{"compound": "potassium chloride (100) grown on silicon(100)", "method": "r²SCAN+rVV10", "shortest interfacial contact distance [Å]": 2.27, "interface dipole [eV]": -1.72}
{"compound": "copper(100) grown on zinc selenide (100)", "method": "r²SCAN+rVV10", "shortest interfacial contact distance [Å]": 2.39, "interface dipole [eV]": -1.74}
{"compound": "gold(110) grown on cesium hexachloroplatinate (110)", "method": "r²SCAN+rVV10", "shortest interfacial contact distance [Å]": 2.49, "interface dipole [eV]": -0.200}
{"compound": "copper(110) grown on magnesium phosphide (110)", "method": "r²SCAN+rVV10", "shortest interfacial contact distance [Å]": 2.33, "interface dipole [eV]": 1.01}
{"compound": "iridium(100) grown on potassium triselenide (010)", "method": "r²SCAN+rVV10", "shortest interfacial contact distance [Å]": 2.44, "interface dipole [eV]": 1.68}
{"compound": "tungsten carbide (101̄0) grown on V₂Se₉(110)", "method": "r²SCAN+rVV10", "shortest interfacial contact distance [Å]": 1.92, "interface dipole [eV]": 0.301}
{"compound": "aluminum(111) grown on Ca₃PN(100), coincidence cell 4", "method": "r²SCAN+rVV10", "shortest interfacial contact distance [Å]": 1.83, "interface dipole [eV]": 1.86}
{"compound": "silver(111) grown on RbSmO₂(101̄4)", "method": "r²SCAN+rVV10", "shortest interfacial contact distance [Å]": 2.35, "interface dipole [eV]": 2.16}
{"compound": "NbAu₂(112̄0) grown on magnesium sulfide (100)", "method": "r²SCAN+rVV10", "shortest interfacial contact distance [Å]": 2.56, "interface dipole [eV]": 1.78}
{"compound": "Fm-3m Pt(100) on P-3m1 SrZn2P2(10-11), fit 3", "method": "r²SCAN+rVV10", "shortest interfacial contact distance [Å]": 2.36, "interface dipole [eV]": 2.73}
{"compound": "pentatitanium trisilicide (0001) grown on aluminum titanate (011)", "method": "r²SCAN+rVV10", "shortest interfacial contact distance [Å]": 1.87, "interface dipole [eV]": -0.608}
{"compound": "silver(111) grown on BaMg₂Sb₂(0001)", "method": "r²SCAN+rVV10", "shortest interfacial contact distance [Å]": 2.61, "interface dipole [eV]": 1.07}
{"compound": "HfW₂(110) grown on cubic gallium nitride (110)", "method": "r²SCAN+rVV10", "shortest interfacial contact distance [Å]": 1.92, "interface dipole [eV]": -0.534}
{"compound": "P63/mmc La(0001) on P-4m2 InGaSb2(100) [zincblende (110)]", "method": "r²SCAN+rVV10", "shortest interfacial contact distance [Å]": 2.91, "interface dipole [eV]": -0.904}
{"compound": "Pm-3m TiIr3(100) on F-43m InP(100)", "method": "r²SCAN+rVV10", "shortest interfacial contact distance [Å]": 2.30}
{"compound": "I4/m Ti5Se4(100) on Pnma SrV2O6(001)", "method": "r²SCAN+rVV10", "shortest interfacial contact distance [Å]": 1.84, "interface dipole [eV]": -0.921}